First-principles data

Within optB86b-vdW, a (010)-oriented surface of PtPd5 intermetallic (C2/m, no. 12) (8.2 Å film) is found to have a work function Φ of 5.12 eV.
Within HSE12s, orthorhombic gersdorffite (nickel arsenide sulfide) is found to have a near-Fermi-level density of states (DOS, window half-width ≈ 0.4 eV) of 0.428 states/eV per atom.
A (110)-oriented surface of magnesium platinum palladium germanide MgPtPdGe (F-43m, no. 216) (8.8 Å film) was studied in r²SCAN, where its specific surface energy equals 0.82 J/m^2.
Within rev-vdW-DF2, the point defect V_{Ba}× (9-fold site) in Ba8Pt5 intermetallic (Amm2, no. 38) (26-atom cell, Pt-rich) (remark: doubtful: it includes the strain energy of another functional's geometry) is found to have an energy of formation of 0.78 eV.
A (100)-oriented surface of calcium metaplumbate (Pnma, no. 62) (11.8 Å film) was studied in HSE06, where its calculated minimum vertical band gap equals 1.724 eV.
Cs4CrSe3S (Cm, no. 8) was studied in HSE06, where its mean atomic volume equals 40.6 Å^3/atom.
Within HSE06, the point defect Y_{Pt} in pyrite platinum dinitride (1 in 8) (remark: doubtful: it includes the strain energy of another functional's geometry) is found to have a substitution energy of -0.92 eV.
A (11-20)-oriented surface of cadmium indium oxide Cd2In2O5 (R3m, no. 160) (5.3 Å film) was studied in r2SCAN+D3(BJ), where its valence band maximum below the vacuum level equals 5.55 eV.